Computed values

Within TASK, ordered CdTe0.75Se0.25 in P-43m, No. 215 (-1.6% biaxial strain in the (001) plane) is found to have a computed smallest valence-to-conduction band gap at the same k-point of 1.781 eV. Within AM05, Re5In in Cmmm, No. 65 is found to have a computed VBM–CBM gap of 0.00 eV.